Computed values

crystal & symmetry & case & functional & remark & result \\
\hline
hexagonal YPdAl & - & - & PBEsol & - & DOS near E$_F$ (about ±0.2 eV) 0.683 states/eV per atom \\
cadmium monoantimonide (CdSb) & #123 & - & r2SCAN & - & DOS near E$_F$ (about ±0.2 eV) 0.449 states/eV per atom \\
AgCuSn & #139 & +2.4% axial strain in the [110] direction & PBEsol & - & DOS near E$_F$ (about ±0.2 eV) 0.332 states/eV per atom \\
RuCoAl$_2$ & #139 & uniaxial [100] strain of +2%, laterally clamped & PW91 & doubtful & DOS near E$_F$ (about ±0.2 eV) 0.546 states/eV per atom \\
Ti$_2$NbHfSi$_4$ & #47 & - & revPBE & doubtful: the average over energy may be far from the value at the Fermi level itself, and can even change the other way & DOS near E$_F$ (about ±0.2 eV) 0.581 states/eV per atom \\
LaC6 & Pm-3m & on the lattice of LaB6 & PBEsol & doubtful & DOS near E$_F$ (about ±0.2 eV) 0.466 states/eV per atom \\
carborundum (SiC) & #119 & +1% (001) biaxial strain & GFN1-xTB (tight binding) & - & DOS near E$_F$ (about ±0.2 eV) 0.322 states/eV per atom; strain energy 0.605 meV/atom; direction-averaged in-plane stress σ$_{ip}$ (positive for tension) 0.890 GPa \\
W2GeSi3 & Amm2 & -2% uniaxial strain along [100] & PBEsol & doubtful: the k-mesh, or the interpolation on it, may be too coarse & DOS near E$_F$ (about ±0.2 eV) 0.133 states/eV per atom \\
FeCo3 & Pmmm & - & r2SCAN & - & DOS near E$_F$ (about ±0.2 eV) 0.590 states/eV per atom; mean magnitude of the group velocity on the Fermi surface 4.659 10⁵ m/s; spin polarisation of the electronic states near the Fermi level -58.25 %; maximum local spin moment 2.762 Bohr magnetons \\
PtSi & P213 & - & PBEsol & - & DOS near E$_F$ (about ±0.2 eV) 0.217 states/eV per atom \\
Ga$_3$Ge & #221 & - & WC & doubtful & DOS near E$_F$ (about ±0.2 eV) 0.350 states/eV per atom; mean magnitude of the group velocity on the Fermi surface 11.65 10⁵ m/s \\
Th2SbN2 & I4/mmm & - & r2SCAN+SOC & - & DOS near E$_F$ (about ±0.2 eV) 0.198 states/eV per atom \\